DFT results

surface reaction HCHO_ads → CH$_2$_ads + O_ads on single-crystal Ir(100)
functional: optB88-vdW//rev-vdW-DF2
remark: not checked against measurements
reaction energy (each species adsorbed separately): -0.30 eV

α-quartz SiO$_2$, hafnium–zirconium defect pair (Hf$_{\mathrm{Si}}$–Zr$_{\mathrm{Si}}$), charge +1, spin 1/2, about C1 symmetry, nucleus: Si with 4 O at 1.59 to 1.63 Å, 3.53 Å from the atom with the most spin
functional: DD-PBE0 on HSE06 geometries
net spin on the atom (in its Voronoi cell): 0.000 electrons

an O vacancy with added 2 F near the interface of SiO2 on relaxed Si0.25Ge0.75(001), 0.0 Å into the amorphous SiO2 from interface 1
functional: HSE06
remark: one site in one model; not checked against measurements
binding energy (positive if bound) relative to 2 separate atoms of interstitial F 8.6 Å into the Si0.25Ge0.75 (Fermi level at the VBM of Si0.25Ge0.75): 4.68 eV
binding energy (positive if bound) relative to 2 separate atoms of interstitial F 8.6 Å into the Si0.25Ge0.75 (Fermi level at mid-gap of Si0.25Ge0.75): 4.30 eV
binding energy (positive if bound) relative to 2 separate atoms of interstitial F 8.6 Å into the Si0.25Ge0.75 (Fermi level at the CBM of Si0.25Ge0.75): 3.47 eV

orthorhombic Pca2_1 HfO$_2$:Sr (3.12% of cation sites) with compensating vacancies on 1.56% and additional uncompensated vacancies on 1.56% of the O sites, stress-free, one quasi-random Hf31SrO62 cell
functional: r²SCAN
remark: not checked against measurements
mean static permittivity (at fixed strain): 21.9
mean optical permittivity: 4.81
static permittivity along the long axis a (at fixed strain): 19.4
static permittivity along b (at fixed strain): 23.3
static permittivity along the polar axis c (at fixed strain): 22.9